Computed values

We ran r2SCAN+rVV10 on Tl5PS4F2 in #38 and found that its electron density of states mass is 0.58 m_e, its effective density of conduction states at 300 K is 1.1e+19 per cm³, its distance to the next conduction band is 0.71 eV, its hole mass is 1.1 m_e, its hole density of states mass is 1.6 m_e and its effective density of valence states at 300 K is 5.2e+19 per cm³.
When Rb4SiO4 in P-1 is calculated with r2SCAN meta-GGA, the electron density of states mass is 0.46 m_e, the effective density of conduction states at 300 K is 7.7e+18 per cm³, the distance to the next conduction band is 1.16 eV, the hole mass is 10 m_e, the hole density of states mass is 14 m_e and the effective density of valence states at 300 K is 1.4e+21 per cm³.